Calculated properties

We ran CCSD(T)//ωB97X-D3(BJ) on the gas-phase dissociation SePhCl → SeCl + Ph (remark: not checked against measurements) and found that its dissociation energy at 0 K is 3.14 eV.